Simulation summary

Compound  Symmetry  System  Functional  Remark  Result
rhombohedral chromium(IV) oxide  #160  -  rev-vdW-DF2  -  median optical transition energy 2.606 eV
Ag2SnAsP  P2/m  1 + 1 superlattice  DFT-LDA  doubtful: it includes the strain energy of another functional's geometry  E_f 0.13 eV per atom
BaHOCl  P63mc  -  optPBE-vdW  doubtful  hole effective mass mh* harmonically averaged over directions 3.953 m_e
trigonal YCu₃AsP  #156  1:1 superlattice  r²SCAN  -  E_f -0.61 eV per atom